Calculated properties

crystal, system, theory, remark, barrier to hop into a neighbouring W vacancy [eV]
amorphous W2C with one W atom replaced by B, arithmetic mean over sites, RPBE on r²SCAN geometries, not checked against measurements; a learned potential made the glass; sites were chosen for an easy hop of the host's atom, 1.03
amorphous W36Si14N50 with one W atom replaced by Y, arithmetic mean over sites, r²SCAN, not checked against measurements; a learned potential made the glass; sites were chosen for an easy hop of the host's atom, 1.11